Computed values

Within phonons alone in r2SCAN, at 300 K, antifluorite Rh2P is found to have a mean free path of electrons at 300 K in r2SCAN of 24.8 nm.

Within phonons alone in r2SCAN, at 300 K, the Mg-Au-Bi compound MgAuBi (space group F-43m, cubic) is found to have a mean free path of electrons at 300 K in r2SCAN of 17.1 nm.

Within phonons alone in r2SCAN, at 300 K, MgRh2Ge (magnesium rhodium germanide) (space group Fm-3m, cubic) is found to have a mean free path of electrons at 300 K in r2SCAN of 25.6 nm.

Within phonons alone in r2SCAN, at 300 K, the Sc-Hf-Os compound ScHfOs2 (space group Fm-3m, cubic) is found to have a mean free path of electrons at 300 K in r2SCAN of 19.7 nm.

TiCuGaSi (titanium copper gallium silicide) (space group Pmmm, orthorhombic) was studied in phonons alone in r2SCAN, at 300 K, where its mean free path of electrons at 300 K in r2SCAN equals 12.6 nm.

the Li-Pt-Be compound LiPt2Be (space group Fm-3m, cubic) was studied in phonons alone in r2SCAN, at 300 K, where its mean free path of electrons at 300 K in r2SCAN equals 38.5 nm.

Li3IrPd2 (space group P-6m2) was studied in phonons alone in r2SCAN, at 300 K, where its mean free path of electrons at 300 K in r2SCAN equals 23.2 nm.

Within phonons alone in r2SCAN, at 300 K, LaNiGeH (space group P4/nmm) is found to have a mean free path of electrons at 300 K in r2SCAN of 3.3 nm.

Sc2PS (space group R-3m, rhombohedral) was studied in phonons alone in r2SCAN, at 300 K, where its mean free path of electrons at 300 K in r2SCAN equals 9.4 nm.

SrRhHgH (strontium rhodium mercury hydride) (space group P-6m2, hexagonal) was studied in phonons alone in r2SCAN, at 300 K, where its mean free path of electrons at 300 K in r2SCAN equals 18.2 nm.

the Yb-Ga compound YbGa (space group Cmcm, orthorhombic) was studied in phonons alone in r2SCAN, at 300 K, where its mean free path of electrons at 300 K in r2SCAN equals 4.6 nm.

the Mg-Rh-Tl-Pb compound Mg2Rh4TlPb (space group P4/mmm, tetragonal) was studied in phonons alone in r2SCAN, at 300 K, where its mean free path of electrons at 300 K in r2SCAN equals 49.1 nm.